Calculated properties

* BrI$_{3}$Na$_{4}$ in P2/c: r2SCAN+rVV10 calculated minimum direct band gap 4.28 eV, calculated band gap including spin-orbit coupling 3.97 eV
* C$_{8}$H$_{8}$B$_{2}$F$_{4}$ in P2$_{1}$/c: HSE06 hybrid DFT calculated minimum direct band gap 3.90 eV, calculated band gap including spin-orbit coupling 3.90 eV
* Cs2Nd2US6 in C2/m: r2SCAN+rVV10 (remark: 4f levels left out) calculated minimum direct band gap 0.86 eV
* zinc oxide in P6$_{3}$mc: HSE06 hybrid DFT calculated minimum direct band gap 2.44 eV, calculated band gap including spin-orbit coupling 2.42 eV [measured: ZnO (hexagonal, P63mc): band gap = 3.3 eV; ZnO (phase not stated): band gap = 3.2 eV (near room temperature)]